Calculated properties

When a neutral Pb vacancy defect (site 4 of 4) in Pb4Sn3S6Se in Cm (42-atom supercell) is calculated with HLE17, the calculated largest energy gap near the Fermi level is 1.089 eV and the calculated gap between the highest occupied and lowest unoccupied levels is 0.000 eV.